DFT results

Li4SO3 (P3m1) / r2SCAN meta-GGA (remark: doubtful: it includes the strain energy of another functional's geometry) / energy relative to the composition-weighted average of LiO and LiS in their P63/mmc forms: 104.8 meV/atom